First-principles data

| compound | functional | remark | energy barrier for adatom hops across the upper terrace [eV] | energy barrier for hops parallel to the step, at its lower edge [eV] | activation energy for hopping down over the step edge, starting at the upper edge [eV] | Ehrlich-Schwoebel (ES) barrier, hopping mechanism, as descent saddle minus terrace saddle [eV] | Eex for descent of the step (from the upper edge) [eV] | ΔEES for the exchange mechanism, ETS(descent) − ETS(terrace) [eV] |
|---|---|---|---|---|---|---|---|---|
| one adsorbed Cu atom at a B-type step (triangular, {111}-like step face) on Cu(111) | RPBE | the same calculation in r2SCAN+rVV10 missed its lab check on barriers | 0.053 | 0.293 | 0.401 | 0.333 | 0.220 | 0.151 |
| single Mo adatom at a close-packed step on Mo(110) with 50% Zn in the edge row, at every other site | r2SCAN+rVV10 | this method missed its lab check on barriers; the adatom is metastable, as it's lower once it enters or rearranges the surface; the slab's magnetism may be an artefact; the added element's arrangement is assumed | 0.584 | 0.701 | 1.985 | 1.911 | 0.524 | 0.450 |
| a single Ru adatom at a B step (with a triangular microfacet), with Zn in every third site of its edge, of Ru(0001) | GGA-PBEsol | the same calculation in r2SCAN+rVV10 missed its lab check on barriers; functionals disagree on its spin; the added element's arrangement is assumed | 0.829 | 0.999 | 0.827 | 0.329 | 0.208 | -0.290 |
| single Al adatom at a B-type step on Al(111) with 50% In in the edge row, at every other site | r2SCAN+rVV10 | this method missed its lab check on barriers; the adatom is metastable, as it's lower once it enters or rearranges the surface; the added element's arrangement is assumed | 0.083 | 0.330 | 0.545 | 0.461 | 0.161 | 0.078 |
| a single Rh adatom at a B step (with a triangular microfacet), with Ti in every second site of its edge, of Rh(111) | GGA-PBEsol | the same calculation in r2SCAN+rVV10 missed its lab check on barriers; the adatom is metastable, as it's lower once it enters or rearranges the surface; the added element's arrangement is assumed | 0.202 | 0.593 | 0.794 | 0.073 | 0.012 | -0.709 |
| isolated Ir adatom at an W-alloyed A-type step edge on Ir(111) (W in alternate edge sites) | r2SCAN+rVV10 | this method missed its lab check on barriers; the added element's arrangement is assumed | 0.513 | 1.553 | 0.401 | -1.090 | 0.451 | -1.040 |